Calculated properties

Within r2SCAN+rVV10, the band of the O-H stretch of hydrogen-bonded OH bonded to Si (the 3rd highest in wavenumber of 3 such; one mode per cell) at the reacting site after the step O-H* + Si(nPr)(OMe)3 → O-Si(nPr)(OMe)2* + MeOH on hydroxylated α-cristobalite SiO2(101) (single silanols, 4.9 OH/nm²) (cell area 1.6 nm²) (remark: the product may have lower forms) is found to have a mean bond distance of the stretching bonds of 0.984 Å, a bond-projected interatomic force constant in Cartesian coordinates of 38.8 eV/Å² and a H···O hydrogen-bond length of 1.70 Å. The band of the symmetric P-H stretch of PH2 bonded to Si (one mode per cell) at the reacting site after the step PH3(g) → PH2* + H* (at an adatom and the nearest rest atom (bare Si and bare Si)) on clean Si(111)-2×2 with adatoms (cell area 1.5 nm²) was studied in r2SCAN+rVV10 (remark: the product may have lower forms), where its mean bond distance of the stretching bonds equals 1.424 Å and its bond-projected interatomic force constant in Cartesian coordinates equals 19.4 eV/Å². Within r2SCAN+rVV10, the band of the symmetric Si-H stretch of SiH2 bonded to I and N (one mode per cell) at the reacting site after the step N-H* + SiH2I2 → N-SiH2I* + HI on β-Si3N4(0001) with surface densities of 6.0 nm⁻² for NH2 and 6.0 nm⁻² for NH (cell area 1.5 nm²) (remark: the product may have lower forms) is found to have a mean bond distance of the stretching bonds of 1.480 Å and a bond-projected interatomic force constant in Cartesian coordinates of 16.9 eV/Å².